r2SCAN predicts that a F interstitial in α-GaN (charge +1, C1 symmetry, local vibrational mode: the highest of 2, mainly a stretch of N-F) (remark: may lie within the host's longitudinal optical band) has a harmonic wavenumber shift Δν for ¹⁵N-for-¹⁴N substitution at one nitrogen atom 1.52 Å from the defect's fluorine of -7.9 cm-1. DD-PBE0 gives an O-O dimer formed by self-trapped holes (peroxide, defect charge +2) in an amorphous oxide with cation ratio In:Ga:Zn = 2:3:1 (on atoms within a few Å of an O site at the top of the valence band, originally bonded to Ga at 1.90 Å, Zn at 1.96 Å, In at 2.09 Å, Fermi level at the conduction band minimum, against the perfect film) (remark: a learned potential made the glass; not checked against measurements, and a related check on crystals missed; one site in one model) a charged-state formation energy (q = +2) of 4.57 eV. r2SCAN ΔSCF on r2SCAN+rVV10 geometries gives an O atom (in N2O; bonded to N, and to Si of the surface) of reacted N2O (turned into CH3N2O (with CH3 from the slab, on Si)) on α-cristobalite SiO2(101) with 2.4 OSiMe3 and 2.4 OH per nm² (coverage 0.61 per nm²) (remark: not checked against measurements; one of several forms of this termination; other products may be lower) an O 1s core-level shift with respect to N-bound O in gaseous N2O of -4.37 eV, an initial-state contribution to the O 1s core-level shift relative to O bonded to N in gas-phase N2O of -2.19 eV and a final-state component ΔE_final of the O 1s shift from O bonded to N in N2O gas of -2.18 eV. PBEsol with a finer k-mesh on r2SCAN+rVV10 geometries gives a short-circuited Pt(111)/wurtzite Al0.67Sc0.33N(0001)/Pt(111) capacitor (8 cation planes thick, ordered alloy with zigzag chains of the rarer cation, fcc Pt strained to fit the film, abrupt single-domain model, with 2/3 N added for each outermost cation at its top interface, at the bottom electrode) (remark: the same calculation in r2SCAN+rVV10 missed its lab check; an electrode reconstructed; includes any change in the interface's bonding) an n-type SBH difference between polarization states (away from minus toward the electrode) of -0.30 eV. ωB97M-V//PBE0-D3(BJ) gives the gas-phase reaction BH2(nPr) → BH + C3H8 (remark: not checked against measurements) an enthalpy of reaction at 298 K of 354.7 kJ mol⁻¹, a reaction Gibbs free energy at 298 K and 1 bar of 317 kJ mol⁻¹, a reaction Gibbs free energy at 500 K and 1 bar of 291 kJ mol⁻¹ and a reaction Gibbs free energy at 700 K and 1 bar of 266 kJ mol⁻¹. HSE06 (partly with r2SCAN force constants) + T-matrix gives a substitutional P impurity at the As site in cubic AlAs (neutral) (remark: not checked against measurements) a phonon frequency at the scattering resonance of 4.5 THz. PBEsol gives polar orthorhombic (Pca21) ZrO2 with In on 6.25% of the cation sites and compensating vacancies on 1.56% of the O sites ((001) film at 0% biaxial strain, one quasi-random Zr30In2O63 cell) (remark: not checked against measurements) an orientationally averaged static dielectric constant, clamped cell of 25.9, an out-of-plane static relative permittivity of the film, strain-clamped of 28.0, an ε_∞ (mean) of 5.46, an ε_11^S (static, a = long axis) of 22.1, a low-frequency dielectric constant along [010], clamped cell of 27.7 and an ε_33^S (static, polar axis c) of 28.0. RPBE gives O diffusion along the Σ9 (221)[1-10] symmetric tilt grain boundary in fcc Rh (remark: the same calculation in r2SCAN missed its lab check) a relative energy of substitutional O, referenced to the most stable O state there of 0.36 eV and an energy of interstitial O above the most favourable O configuration there of 0.00 eV. r2SCAN+rVV10//rev-vdW-DF2 gives H* + MoO(OH)Cl2* → H2O* + MoOCl2* on Si-terminated Mo3Si(110) (remark: this method puts whole depositions too far uphill) a reaction energy relative to isolated adsorbed species, without coadsorbate interactions of 0.35 eV. ωB97X-D3(BJ) gives gaseous TiI2⁺ (doublet, cation of: titanium diiodide) a Hirshfeld atomic charge of Ti of 0.73 e, a net charge on each I atom from Hirshfeld population analysis of 0.13 e, a Hirshfeld N_α − N_β for the Ti atom of 1.09 and an unpaired spin population on each iodine from Hirshfeld analysis of -0.05. r2SCAN gives a H interstitial in 4H-SiC (4H polytype, charge +1, Cs symmetry, local vibrational mode: the 2nd highest of 3, a bend or wag of H across its bond to C) (remark: may lie within the host's longitudinal optical band) a mode kinetic energy fraction on the defect H of 0.60, a fractional contribution of a nearby silicon atom to the kinetic energy of the mode (greater of 2 such contributions) of 0.08, a fractional contribution to the mode kinetic energy from a C neighbour 1.11 Å away from the H of the defect of 0.06, a squared amplitude of the normalized mass-weighted eigenvector on a nearby Si atom (smaller value of 2 such atoms) of 0.06 and a vibration angle of the defect's H atom with respect to the c-axis of 85 degrees. r2SCAN+rVV10 on rescaled r2SCAN geometries predicts that vacancy-trapped oxygen in Ru [P6_3/mmc] (O next to 3 Ru, including the vacancy's formation, O taken from O2 gas) (remark: not checked against measurements) has a heat of solution without zero-point correction of 1.42 eV and a solution energy including r2SCAN zero-point energy of 1.46 eV. HISS gives a N2_i molecule in a-In-Ga-Zn-O at an In:Ga:Zn atomic ratio of 3:2:1 (at a site beside a void where it rests at charge 0 as an N2 molecule, with N bonded to no metal, and N bonded to In at 2.63 Å, Fermi level at the conduction band minimum, against N2 gas) (remark: a learned potential made the glass; not checked against measurements; without dispersion; one site in one model) a charged-state formation energy (q = 0) of 1.14 eV. PBEsol on HSE06 geometries predicts that a Nb interstitial in c-Si (charge 0, spin 1/2, about C3v symmetry, nucleus: Si with 4 Si at 2.35 to 2.36 Å, 6.09 Å from the atom with the most spin, mean of 6 alike) (remark: sensitive to the k-mesh; the isotropic part lacks core polarization) has a Fermi-contact hyperfine coupling a for silicon-29 of -6.01 MHz and a ²⁹Si dipolar hyperfine coupling T (A∥ = a_iso + 2T) of -0.57 MHz. HSE06 on r2SCAN geometries predicts that an O atom (bonded to 3 Ga and 1 Zn; 2.56 Å from the defect) at an O vacancy holding two H (charge +2; as one H on metal and a hydroxyl; the missing O was bonded to 2 Ga and 1 Zn; nearest metals Ga at 1.8 Å, Ga at 1.9 Å, Zn at 2.3 Å, Zn at 2.7 Å and Zn at 3.6 Å) in a-GaZnO (Ga:Zn = 1:2) (remark: such values missed their lab check; a learned potential made the glass) has a C_Q(¹⁷O) of -2.88 MHz. transition-state theory on optB88-vdW//r2SCAN+rVV10 (no better than guessing on published processes) gives the initial uptake of Mo(C6H6)2 after the inhibitor acetic acid (100 Pa; a layer with a one-molecule gap in each cell wherever it stays) on clean TiN(100) vs. a-SiO2 with 4.1 OH/nm² (precursor at 10 Pa) (remark: r2SCAN+rVV10 missed its lab check on sticking probabilities; first steps on ideal surfaces, not a film's selectivity; one patch of a glass that a learned potential made; the limits are for a further step that takes 1 s or no time; the slab has a lower form; this approach missed its lab check on selectivity; uptake on SiO2 is rough; uptake on TiN(100) is rough) a lower limit of log10 of the uptake rate on TiN(100) over that on SiO2 at 150 °C of -17.0 and an upper limit of log10 of the uptake rate on TiN(100) over that on SiO2 at 150 °C of 14.5. HSE06 on r2SCAN geometries gives an ordered alloy with Si on 1 of 8 N sites in AlN [P63mc] (wurtzite structure, neutral Al8N7Si cell of symmetry P3m1, in tension along [0001], other stresses relaxed) (remark: on a coarse k-mesh that may miss the band edges) a band gap at the r2SCAN peak stress (highest occupied to lowest unoccupied level, zero if the solute adds carriers) of 0.00 eV. HSE06 ΔSCF on r2SCAN geometries gives a substitutional Si impurity at the B site in c-BN (charge +1, atom: N with 3 B at 1.57 Å and 1 Si at 1.68 Å, 1.7 Å from the defect) (remark: such values missed their lab check) a ΔE_B(N 1s) relative to the perfect crystal of 1.03 eV. PBE0-D3(BJ)/SMD//B3LYP-D4 with no outer waters gives the aqueous equilibrium [MoO3(OH)]⁻ + C9H7NO ⇌ [MoO3(C9H6NO)(H2O)]⁻ (ligand, in any protonation state: 8-hydroxyquinolinate) (remark: not checked against measurements, and ωB97M-V/SMD's mean absolute error on binding constants is 8.1 log units) a log K value for the reaction at 25 °C of -1.8. r2SCAN+rVV10 predicts that a freestanding corundum-type Al2O3 (α phase, R-3c) nanosheet with (11-20) faces and a thickness of 6 cation layers (indexed on a 4.8 × 4.8 × 13.0 Å cell, with 2 H2O taken up on each face per 36 Å² cell) (remark: not checked against measurements) has a surface stress f_xx (x along the 5.12 Å cell edge, tensile > 0) of -2.20 N/m, an in-plane surface stress normal to the 5.12 Å lattice vector (positive = tensile) of 0.28 N/m and an abs. shear surface stress (along the 5.12 Å cell axis) of 0.69 N/m. LAK + Boltzmann transport with a constant mean free path predicts that HfSb2 [Pnnm] (r2SCAN structure, axes c < a < b) (remark: not checked against measurements) has a transverse orbital magnetoresistance Δρ/ρ at Bλ = 100 T nm (averaged over three axes) of 3.5 %, a transverse orbital magnetoresistance Δρ/ρ at Bλ = 1000 T nm (averaged over three axes) of 110 %, a longitudinal orbital magnetoresistance Δρ/ρ at Bℓ = 100 T nm, averaged over three axes of 1.0 % and a longitudinal orbital magnetoresistance Δρ/ρ at Bℓ = 1000 T nm, averaged over three axes of 12 %. r2SCAN predicts that a substitutional N impurity at the O site in baddeleyite-type HfO2 (on the O site with 3 Hf neighbours at a mean 2.08 Å, net spin 1 μB at charge 0 and 0 μB at charge -1, in a metastable form at charge -1) (remark: one charge is never the lowest (negative U); such values missed their lab check) has a lattice relaxation energy in charge state 0, starting from the relaxed structure of charge state -1 of 1.03 eV, a S (q = 0, from the q = -1 geometry) of 29, a 1D effective phonon energy ħΩ, charge 0, 0/-1 CCD of 29 meV, a lattice relaxation energy in charge state -1, starting from the relaxed structure of charge state 0 of 1.09 eV, a S (q = -1, from the q = 0 geometry) of 29 and a 1D effective phonon energy ħΩ, charge -1, 0/-1 CCD of 31 meV. LAK with a full core hole on r2SCAN geometries predicts that an O atom (neighbours Ga at 1.88 Å (which has 4 O), In at 2.08 Å (4 O), In at 2.15 Å (6 O), In at 2.40 Å (6 O)) in amorphous In-Ga-Zn-O (In:Ga:Zn = 2:2:1) (defect-free, quenched sample 3, 1 eV broadening, energy scale calibrated to ZnO's measured peak) (remark: not checked against measurements; a learned potential made the glass) has a cross section at the 1st of 3 maxima in the O K-edge NEXAFS spectrum of 0.88 Mb, an O K-edge XAS peak cross-section (peak 2 of 3) of 1.13 Mb and an O K-edge NEXAFS cross section at the 3rd of 3 maxima of 0.53 Mb. PBEsol predicts that an isolated Ru adatom on Ta(110) whose top layer contains Zr at a fraction of 1/4 (remark: not checked against measurements; the added element's arrangement is assumed) has an E_a for hopping along the fast-diffusion direction of 1.341 eV.